First-principles data

metal-ferroelectric-metal stack of (001)-oriented P4mm BaTiO$_3$ and Pt(001) electrodes at zero bias, TiO$_2$-terminated, 17 cation planes thick, fcc Pt electrodes lattice-matched to the film, sharp monodomain model, top interface's terminal cations fully replaced by Al, P pointing up, toward the top interface
functional: TASK on r²SCAN+rVV10 geometries
remark: not checked against measurements; carriers spilled into the film in r2SCAN+rVV10, so barriers and fields reflect a pinned band edge, not the interface
out-of-plane electric field in the film (negative when opposite to the polarization): -2.2 MV/cm

nickel monoaluminide (#221), tensile axis ∥ [221], all other σ$_{ij}$ = 0
functional: r²SCAN
elastic strain energy per atom under a tensile strain of 1%: 0.9 meV/atom
elastic strain energy per atom under a tensile strain of 2.5%: 5.8 meV/atom
elastic strain energy per atom under a tensile strain of 5%: 22.2 meV/atom
elastic strain energy per atom under a tensile strain of 7.5%: 47.2 meV/atom

bare tetragonal SrTiO3(001), TiO2-ended, ordered monolayer of the sulfonic acid C8H18O3S (R-SO3H → RSO3* + H*, R = octyl, H* on a surface anion), 4.95 molecules/nm², 3 per cell
functional: rev-vdW-DF2
remark: this kind of calculation missed its lab check; such changes were mostly too negative
ΔWF upon coating (vacuum-level offset, band bending not included): -0.36 eV

(Sc, P):Hf$_{0.5}$Zr$_{0.5}$O$_2$, antipolar orthorhombic Pbca, Sc/(all cations) = 9.38%, P/(all cations) = 9.38%, no applied stress, one SQS realization with cell contents Hf$_{13}$Zr$_{13}$Sc$_3$P$_3$O$_{64}$
functional: HSE06 on r²SCAN+rVV10 geometries
remark: not checked against measurements
calculated E$_g$ (counting any defect levels): 5.16 eV

amorphous In-Ga-Zn oxide (In:Ga:Zn = 3:1:1), Ga atom (neighbours O at 1.86, 1.90, 1.93, 2.00 and 2.05 Å; nearest metal In at 3.10 Å), defect-free, quenched sample 5
functional: HSE06 ΔSCF on r²SCAN geometries
remark: not checked against measurements; a learned potential made the glass
Ga 2p BE shift vs. mean Ga BE of the defect-free film: 0.05 eV

shorted capacitor of tetragonal (P4mm) PbTiO$_3$ (001) on SrO-ended SrRuO$_3$(001) and under Ag(001), 17 cation planes thick, ending in TiO2, cubic perovskite SrRuO3 and fcc Ag strained to fit the film, abrupt single-domain model, polarized away from the top interface, at the interface that the polarization points toward
functional: r²SCAN+rVV10
remark: not checked against measurements; the top electrode is strained by up to 5.0%
areal density of contacts between titanium in the film and oxygen in the electrode: 6.6 per nm²
min. contact length (film Ti to electrode O): 1.80 Å
interatomic distance averaged over Ti(film)···O(electrode) contacts: 1.80 Å
areal density of contacts between oxygen in the film and strontium in the electrode: 26.6 per nm²
min. contact length (film O to electrode Sr): 2.97 Å
interatomic distance averaged over O(film)···Sr(electrode) contacts: 2.97 Å

SiH$_2$I adsorbate on the Si termination of NiSi$_2$(111) with an existing CH$_2$CHCH$_2$ adlayer (5.2 CH$_2$CHCH$_2$ nm⁻²), 1.15 nm² surface supercell
functional: r²SCAN+rVV10//rev-vdW-DF2
remark: the same calculation in rev-vdW-DF2 missed its lab check on clean surfaces; the surface itself rearranges; the layer has a lower arrangement that the search missed; the search may have missed a lower arrangement of the layer
E$_{form}$ (ref. SiH$_4$(g), HI(g), H$_2$(g)): -1.35 eV
ΔE$_{ads}$ relative to the clean surface (positive = weaker adsorption): 0.34 eV

dinickel silicide (#62), freestanding [010]-oriented nanowire, 1.05 nm in diameter,, wire stoichiometry Ni$_{20}$Si$_{10}$, 30 atoms in the 1D unit cell
functional: r²SCAN
remark: magnetic here, unlike the bulk, perhaps spuriously; functionals differ widely on its moments; its moments gain little, and may vanish with more k-points
electronic density of states at the Fermi energy, N(E$_F$): 0.453 states/(eV atom)

ferroelectric orthorhombic hafnium(IV) oxide, (Ti$_{\mathrm{Hf}}$–H$_{\mathrm{i}}$) defect complex, q = 0, S = 1/2, approximately C1 symmetry
functional: HSE06
remark: the electron may be partly the host's own
sum of H atomic spin populations: 0.01 electrons
sum of Hf atomic spin populations: 0.01 electrons
sum of O atomic spin populations: 0.07 electrons
sum of Ti atomic spin populations: 0.91 electrons

reaction Ni(iPr-dad)2(g) + 24 H2O(g) → Ni(s) + 12 CO2(g) + 4 HCN(g) + 38 H2(g), iPr-dad: 1,4-diisopropyl-1,4-diazabutadiene
functional: rev-vdW-DF2
remark: this method missed its lab check, putting depositions too far uphill
reaction energy without zero-point or thermal corrections: 20.89 eV
free energy change of the reaction at 200 °C, 1 bar of each gas: -2.95 eV
free energy change of the reaction at 300 °C, 1 bar of each gas: -6.40 eV
free energy change of the reaction at 400 °C, 1 bar of each gas: -9.94 eV

amorphous In-Zn-O with In:Zn = 2:1, O atom (neighbours Zn at 1.97 Å (which has 4 O), In at 2.15 Å (4 O), In at 2.22 Å (6 O), In at 2.34 Å (6 O); 2.69 Å from the defect) at an O vacancy (charge +2; the missing O was bonded to 3 In; nearest metals In at 2.0 Å, In at 2.5 Å, In at 3.4 Å, In at 3.5 Å and In at 3.7 Å)
functional: r²SCAN
remark: not checked against measurements; a learned potential made the glass; without the cell's charged background, about 0.2 eV higher per unit of positive charge; with the core hole its sign may differ
O 1s binding energy shift in the initial-state approximation, relative to the O mean in the pristine film: 0.45 eV
initial-state contribution to the O 1s binding energy shift, referenced to the same atom with no defect present: 0.65 eV

diffusion of the pair of substitutional P and a vacancy on Si sites along the coincidence interface of C54 TiSi2(001) with Si-terminated 3C-SiC(111), coincidence cell of 3:7 surface cells, in-plane misorientation 10.7°, SiC slab strained by 1.6% and 1%, a axis shortest and c axis longest
functional: PBEsol
remark: the same calculation in r2SCAN missed its lab check; an idealized interface
defect segregation energy with respect to bulk TiSi$_2$ (negative = bound): -1.94 eV

Cl_Se-substituted γ-InSe (R3m) at an Cl fraction of 2% on the Se site, 3.4×10²⁰ cm⁻³, bulk layered crystal, periodic array of neutral dopants, site beside 3 In (in its layer's upper half, along z), at the undoped r2SCAN+rVV10 lattice
functional: r²SCAN on r²SCAN+rVV10 geometries
remark: not checked against measurements
difference in Fermi level depth in the conduction band (with SOC minus without, undoped host, rigid bands, equal electron count): -0.003 eV

the reaction Rh(MeCp)(chd)* → Rh(MeCp)* + chd* on Rh(111) precovered with 1.3 (MeCp) per nm², 1.57 nm² cell, chd: 1,3-cyclohexadiene
functional: RPBE//rev-vdW-DF2
remark: the barrier may be too high, as the path starts above the reactants' lowest state; the saddle is mainly another motion than the bond's breaking; the reactant is unbound in this method, so this means little
activation energy from the adsorbed reactant: 1.67 eV

ZrO$_2$:(Sr,Ta) in the polar Pca2₁ phase, on 6.25% and 12.5% of cation sites respectively, no applied stress, one SQS realization with cell contents Zr$_{26}$Ta$_4$Sr$_2$O$_{64}$
functional: PBEsol
remark: not checked against measurements
mean electronic dielectric constant: 5.51

wurtzite ZnO (P63mc), N on O's site next to interstitial Zn, charge +1, C1 symmetry, local vibrational mode: the highest of 3 found about its light atoms, mainly a stretch of Zn-N
functional: PBEsol at r²SCAN's lattice
remark: its lab check passed, but had no case like this
harmonic frequency: 633 1/cm

Mo(PF3)6 adsorbed on Si-terminated Mo5Si3(110)
functional: RPBE//rev-vdW-DF2
remark: the same calculation in rev-vdW-DF2 missed its lab check
adsorption energy E$_{ads}$ (negative = bound): 0.26 eV
formation energy relative to Mo(s), HF(g), PH$_3$(g) and H$_2$(g): -7.67 eV

Ca-Ti codoped zincblende Al$_{0.67}$Sc$_{0.33}$N with 8.33% and 8.33% of the cations replaced, respectively, no applied stress, one SQS realization with cell contents Al$_{24}$Sc$_{16}$Ti$_4$Ca$_4$N$_{48}$
functional: PBEsol
remark: not checked against measurements
a lattice parameter: 4.616 Å

reaction Ir(EtCp)(chd)* → Ir(EtCp)* + chd* on Ir(211) precovered with 5.5 H per nm², 1.82 nm² cell, chd: 1,3-cyclohexadiene
functional: rev-vdW-DF2
remark: this method missed its lab check on clean surfaces' barriers; an adsorbate's ring lies on the surface, and has nearly left its metal; DFT didn't follow the whole path; the saddle is mainly another motion than the bond's breaking
activation energy from the adsorbed reactant: 1.51 eV

N/1H-WS$_2$ (one N atom, free-standing monolayer, one top-side V_S)
functional: r²SCAN+rVV10
remark: r2SCAN+rVV10 missed the one such barrier measured; a lower path may be missing; the atom probably desorbs more easily than it passes
barrier to pass through the sheet from where it lands, from above: 7.49 eV
below-to-above crossing barrier from the landing site: 2.31 eV

AlN(0001), with three F for every four top Al atoms, after adsorbing 1.0 HF per nm², removal of one surface atom as AlF3(g), 1.00 nm² cell
functional: RPBE//r²SCAN+rVV10
remark: not checked against measurements; a rebuilt layer, which a real surface needn't reach; an upper bound; the polar slab has an unscreened field
lowest removal energy found among the sites, with any ligands supplied by the surface: 4.66 eV

aqueous reaction in which H$_2$O$_2$ combined with HCl oxidizes the silicon–silicon bond of SiHF$_2$-SiH$_3$ (a molecular model of silicon), 3 more explicit waters, c(etchant) = 1 mol/L, etchant preassembled, oxidation in multiple steps
functional: r²SCAN-D4/SMD//B3LYP-D4
remark: this method missed its lab check; in ωB97M-V/SMD it lies below a neighboring minimum, so is no barrier from that side
Gibbs energy of activation for TS1 measured from the separated reactants (Si-O formation and H transfer, 25 °C): 31.6 kJ/mol

Si dangling bond (backed by three Si) with added F near the interface of HfO2/SiO2 on Si(001) (model 2), 0.8 Å deep in Si, interface 1, top SiO$_2$/Si(001) interface
functional: HSE06
remark: one site in one model; shallow levels aren't counted; a lower structure may be missing
charge state stable for all Fermi levels in the Si band gap: 0.00 e

bare Pt(111), ordered monolayer of the thiol C7H8S (R-SH → RS* + ½ H2, R = benzyl), 5 molecules per nm², 2 per cell
functional: rev-vdW-DF2
average number of bonds to the surface: 2 per molecule
mean bond length between adsorbate S and surface Pt: 2.33 Å